monoclinic GaAl3N3P (Cm), +3% biaxial strain parallel to (010), zero out-of-plane strain
functional: GGA-PBEsol
remark: without LO-TO splitting
top optical phonon: 607 cm⁻¹

cubic TaNiCuAl (F-43m)
functional: r²SCAN
elastic constant C44: 94.48 GPa
Poisson's ratio (Hill average): 0.355
longitudinal speed of sound in a polycrystal: 5.203 km/s
transverse speed of sound in a polycrystal: 2.467 km/s
elastic Debye temperature: 347.6 K